PBEsol predicts that an Ag dopant on a Pd site (Ag_Pd) in PdZrAs [P6_3/mmc] (1-in-12 replacement) has a calculated gap between filled and empty levels of 0.000 eV.
BEEF-vdW predicts that a Ti dopant on a Zr site (Ti_Zr) in AgPtZrMg [F-43m] (1-in-8 replacement) has a density of states within about 0.4 eV of the Fermi level of 0.673 states/eV per atom.
SevenNet-l3i5 (machine-learned potential) gives Mn4Sr2SiGe3 [Amm2] (remark: doubtful: it relaxed to a cell whose proportions differ from the given one's by over 8%) a bulk modulus of 55 GPa.
HSE06 gives the (010) surface plane of Pd2PtLa2 [Immm] (13.3 Å slab) a density of states within about 0.2 eV of the Fermi level of 0.590 states/eV per atom.
mBEEF gives a nanosheet of TaZr3Se8 [R-3m] (layer count 2) a density of states within about 0.2 eV of the Fermi level of 0.366 states/eV per atom.
r²SCAN gives Cd2V2O7 [C2/m] an elastic Debye temperature of 350.6 K.
PBEsol predicts that the (11-20) surface plane of SnGa2Au2Sr [P-3m1] (6.8 Å slab) has a surface energy of 0.7 J/m².
PBEsol gives the neutral In vacancy (V_In) in InAgAu [I4mm] (27 atoms per supercell, pure elements as reference) a formation energy of 1.0 eV.